Calculated properties

Q: What does r2SCAN+rVV10 give for a C atom (in CO; bonded to O, and to 3 Rh of the surface) of reacted Cr(CO)6 (split into C4CrO4 (on Rh) and 2 × CO (on Rh)) on clean Rh(111) surface (1.01 nm⁻² coverage) (remark: other products may be lower)?
A: The d(C–O) is 1.18 Å, the d_min(C_ads–Rh_surf) is 2.06 Å, the maximum bond length r_max(C–Rh_surf) is 2.09 Å and the vertical distance above the highest heavy atom of the adsorbate-free surface is 1.4 Å.